{"compound": "Al(N(CH3)2)(EtCp) adsorbed on Al/Ni-terminated NiAl(110)", "method": "rev-vdW-DF2", "remark": "this method missed its lab check", "formation energy ΔEf with respect to solid aluminum and gaseous CH4, NH3 and H2 [eV]": 6.39}